Simulation summary

polar Pca2₁ phase of Hf$_{0.5}$Zr$_{0.5}$O$_{2}$ with 6.25 cat.% Sn, (111) film at +2% biaxial strain, one quasi-random Hf15Zr15Sn2O64 cell, uniform polarization reversal with the polar and spacer layers swapping roles; r2SCAN meta-GGA (remark: the same calculation in r2SCAN+rVV10 missed its lab check; another path to the same state is lower; real films switch at far lower fields); intrinsic coercive field from the maximum slope of the switching path, forward 7.6 MV/cm; E$_{c}$,int from the path's maximum slope, backward direction 7.8 MV/cm
polar orthorhombic (Pca21) ZrO$_{2}$ with V on 3.12% of the cation sites and N on 1.56% of the anion sites, stress-free, one quasi-random Zr31VO63N cell, uniform polarization reversal through the tetragonal structure; r2SCAN+rVV10 (remark: this method missed its lab check; real films switch at far lower fields); intrinsic coercive field from the maximum slope of the switching path, forward 9.2 MV/cm; E$_{c}$,int from the path's maximum slope, backward direction 11.1 MV/cm
Pca2₁ ZrO$_{2}$ with Zn on 3.12% and W on 3.12% of the cation sites, stress-free, one quasi-random Zr30ZnWO64 cell, uniform polarization reversal through the tetragonal structure; r2SCAN+rVV10 (remark: this method missed its lab check; real films switch at far lower fields); intrinsic coercive field from the maximum slope of the switching path, forward 6.2 MV/cm; E$_{c}$,int from the path's maximum slope, backward direction 9.6 MV/cm
polar Pca2₁ phase of HfO$_{2}$ with 6.25 cat.% Sn, (111) film at +2% biaxial strain, one quasi-random Hf30Sn2O64 cell, uniform polarization reversal with oxygen crossing the cation planes, through Pbcm; r2SCAN+rVV10 (remark: this method missed its lab check; real films switch at far lower fields); intrinsic coercive field from the maximum slope of the switching path, forward 17.3 MV/cm; E$_{c}$,int from the path's maximum slope, backward direction 17.8 MV/cm
wurtzite-phase AlN in which arsenic occupies 2.08% of the anion positions, stress-free, Al48N47As cell, uniform polarization reversal through the layered hexagonal structure; r2SCAN+rVV10 (remark: this method missed its lab check; real films switch at far lower fields); intrinsic coercive field from the maximum slope of the switching path, forward 32.1 MV/cm; E$_{c}$,int from the path's maximum slope, backward direction 32.1 MV/cm
wurtzite AlN with Ga on 16.7% of the cation sites and Gd on 16.7% of the cation sites, stress-free, one quasi-random Al32Ga8Gd8N48 cell, uniform polarization reversal through the layered hexagonal structure; DFT-LDA (remark: the same calculation in r2SCAN+rVV10 missed its lab check; real films switch at far lower fields); intrinsic coercive field from the maximum slope of the switching path, forward 30.0 MV/cm; E$_{c}$,int from the path's maximum slope, backward direction 30.3 MV/cm
Pca2₁ Hf$_{0.5}$Zr$_{0.5}$O$_{2}$ with Ba on 6.25% and Ta on 12.5% of the cation sites, stress-free, one quasi-random Hf13Zr13Ta4Ba2O64 cell, uniform polarization reversal through the tetragonal structure; r2SCAN meta-GGA (remark: the same calculation in r2SCAN+rVV10 missed its lab check; real films switch at far lower fields); intrinsic coercive field from the maximum slope of the switching path, forward 10.2 MV/cm; E$_{c}$,int from the path's maximum slope, backward direction 14.0 MV/cm
wurtzite AlN with Li on 2.08% of the cation sites and Si on 4.17% of the cation sites, stress-free, one quasi-random Al45Si2LiN48 cell, uniform polarization reversal through the layered hexagonal structure; DFT-LDA (remark: the same calculation in r2SCAN+rVV10 missed its lab check; real films switch at far lower fields); intrinsic coercive field from the maximum slope of the switching path, forward 27.1 MV/cm; E$_{c}$,int from the path's maximum slope, backward direction 27.3 MV/cm
Zn$_{0.67}$Mg$_{0.33}$O (wurtzite), Zr content 4.17% of cation sites, compensating cation vacancies 4.17% of cation sites, stress-free, one quasi-random Zn28Mg16Zr2O48 cell, uniform polarization reversal through the layered hexagonal structure; r2SCAN meta-GGA (remark: the same calculation in r2SCAN+rVV10 missed its lab check; real films switch at far lower fields); intrinsic coercive field from the maximum slope of the switching path, forward 6.3 MV/cm; E$_{c}$,int from the path's maximum slope, backward direction 7.0 MV/cm
wurtzite GaN with Mg on 6.25% of the cation sites and W on 2.08% of the cation sites, stress-free, one quasi-random Ga44Mg3WN48 cell, uniform polarization reversal through the layered hexagonal structure; r2SCAN+rVV10 (remark: this method missed its lab check; real films switch at far lower fields); intrinsic coercive field from the maximum slope of the switching path, forward 36.2 MV/cm; E$_{c}$,int from the path's maximum slope, backward direction 37.4 MV/cm
polar orthorhombic (Pca21) HfO2 with Sc on 6.25% of the cation sites and compensating vacancies on 1.56% of the O sites, (111) film at +2% biaxial strain, one quasi-random Hf30Sc2O63 cell, uniform polarization reversal with the polar and spacer layers swapping roles; DFT (PBEsol) (remark: the same calculation in r2SCAN+rVV10 missed its lab check; another path to the same state is lower; real films switch at far lower fields); intrinsic coercive field from the maximum slope of the switching path, forward 15.0 MV/cm; E$_{c}$,int from the path's maximum slope, backward direction 14.4 MV/cm
ZrO$_{2}$, polar orthorhombic Pca21 structure, O sublattice 3.12% vacant with no charge compensation, (001) film at -2% biaxial strain, Zr32O62 cell, uniform polarization reversal with oxygen crossing the cation planes, through Pbcm; r2SCAN+rVV10 (remark: this method missed its lab check; real films switch at far lower fields); intrinsic coercive field from the maximum slope of the switching path, forward 14.9 MV/cm; E$_{c}$,int from the path's maximum slope, backward direction 14.7 MV/cm